Formula; Case; Theory; Result
Si-terminated hexagonal MoSi2(10-11) with adsorbed CHOH; -; rev-vdW-DF2; "shortest adsorbate-to-substrate C–Si bond distance 1.95 Å; C–H bond length in the adsorbate 1.10 Å; C–O bond length in the adsorbate 1.39 Å; O–H bond length in the adsorbate 0.98 Å"
CH3NC(CH3)NCH2* on Ni/Si-terminated NiSi(111); -; rev-vdW-DF2; "shortest adsorbate-to-substrate C–Si bond distance 2.00 Å; shortest adsorbate-to-substrate N–Si bond distance 1.82 Å; max. C-N bond length (adsorbate) 1.48 Å; C–C bond length in the adsorbate 1.50 Å"
Ti(CH2)(CH3)Cp2 adsorbed on Si-terminated C49-TiSi2(021) (axes a < c < b); -; rev-vdW-DF2; "shortest adsorbate-to-substrate C–Si bond distance 1.88 Å; shortest adsorbate-to-substrate C–Ti bond distance 2.50 Å; max. Ti-C bond length (adsorbate) 2.43 Å; longest C–C bond in the adsorbed species 1.43 Å"
CH3NCH2(ads) on NiSi2(111) with Si termination; -; rev-vdW-DF2; "shortest adsorbate-to-substrate C–Si bond distance 1.98 Å; shortest adsorbate-to-substrate N–Si bond distance 1.76 Å; max. C-H bond length (adsorbate) 1.11 Å; max. C-N bond length (adsorbate) 1.47 Å"
Co(acac)3 adsorbed on Si-terminated CoSi2(111); acac: acetylacetonate; rev-vdW-DF2; "shortest adsorbate-to-substrate C–Si bond distance 2.01 Å; shortest adsorbate-to-substrate C–Co bond distance 2.09 Å; shortest adsorbate-to-substrate O–Si bond distance 1.76 Å; longest C–C bond in the adsorbed species 1.53 Å; max. Co-O bond length (adsorbate) 1.97 Å; max. C-O bond length (adsorbate) 1.48 Å"
COH(ads) on NbSi2(10-12) with Si termination; -; rev-vdW-DF2; "shortest adsorbate-to-substrate C–Si bond distance 1.85 Å; shortest adsorbate-to-substrate C–Nb bond distance 2.37 Å; C–O bond length in the adsorbate 1.39 Å; O–H bond length in the adsorbate 0.98 Å"
SiICH2CHCH2* on Si-terminated PtSi(011) (setting with b < a < c); -; rev-vdW-DF2; "shortest adsorbate-to-substrate C–Si bond distance 1.93 Å; shortest adsorbate-to-substrate Si–Pt bond distance 2.46 Å; shortest silicon-silicon bond from adsorbate to surface 2.46 Å; longest C–C bond in the adsorbed species 1.55 Å; C–Si bond length in the adsorbate 1.94 Å; Si–I bond length in the adsorbate 2.51 Å"